DFT results

1. WC-type niobium nitride: revTPSS near-Fermi-level density of states (DOS, window half-width ≈ 0.2 eV) 0.107 states/eV per atom
2. Ir₃Ag intermetallic (Cmmm, No. 65): DFT (LDA) near-Fermi-level density of states (DOS, window half-width ≈ 0.2 eV) 1.548 states/eV per atom, avg. Fermi velocity v_F 3.211 10⁵ m/s
3. B2 AlSc (Pm-3m, No. 221): DFT-PBEsol near-Fermi-level density of states (DOS, window half-width ≈ 0.2 eV) 0.399 states/eV per atom, avg. Fermi velocity v_F 4.533 10⁵ m/s, isotropic shear modulus μ (Hill approximation) 44.12 GPa, Young's modulus E in the Hill approximation 112.1 GPa, C11 97.96 GPa, C12 73.00 GPa
4. VTi₃Si₄ (vanadium titanium silicide) (Pmmm, No. 47), (001) in-plane biaxial strain of +0.5%: DFT-PBEsol near-Fermi-level density of states (DOS, window half-width ≈ 0.2 eV) 0.635 states/eV per atom, strain energy per atom 0.506 meV atom⁻¹, mean in-plane normal stress in the tension-positive convention 0.959 GPa
5. Th₂PtAu₃ intermetallic (P-6m2, No. 187): DFT-PBEsol near-Fermi-level density of states (DOS, window half-width ≈ 0.2 eV) 0.743 states/eV per atom
6. NbMoN2 (P3m1): DFT-PBEsol near-Fermi-level density of states (DOS, window half-width ≈ 0.2 eV) 0.330 states/eV per atom
7. Ta₄VC₅ (tantalum vanadium carbide) (I4/mmm, No. 139), [100] axis strained by +3%, remaining dimensions unchanged: DFT-PBE near-Fermi-level density of states (DOS, window half-width ≈ 0.2 eV) 0.436 states/eV per atom, strain energy per atom 16.93 meV atom⁻¹, stress along the uniaxial loading direction (positive for tension) 16.21 GPa
8. PtZrS₂Se₂ (P-3m1, No. 164), at the lattice parameters of TiPtS₂Se₂: DFT-PBE near-Fermi-level density of states (DOS, window half-width ≈ 0.2 eV) 0.204 states/eV per atom